Computed values

r2SCAN meta-GGA predicts that a complex of a substitutional oxygen impurity at the carbon site and a hydrogen interstitial (O_C–H_i) in 4H-SiC (4H structure, charge state -1, at the carbon site coordinated by 4 silicon atoms at 1.89 Å) (remark: such values missed their lab check) has an initial-state C 1s core-level binding energy shift relative to the pristine crystal for an atom 2.3 Å from the defect center of -0.62 eV, an initial-state C 1s core-level binding-energy shift relative to the perfect crystal (single atom 2.6 Å from the defect center, lower value of the 2 inequivalent sites at that distance) of -0.48 eV, an initial-state C 1s core-level shift (CLS, binding-energy scale) from pristine bulk for one atom in the shell 2.6 Å from the defect center, higher in value of the shell's 2 site classes of -0.31 eV, an initial-state C 1s core-level binding energy shift relative to the pristine crystal for an atom 2.9 Å from the defect center of -0.58 eV, an initial-state C 1s core-level binding energy shift relative to the pristine crystal for an atom 3.0 Å from the defect center of -0.65 eV and an initial-state C 1s core-level binding energy shift relative to the pristine crystal for an atom 3.1 Å from the defect center of -0.47 eV.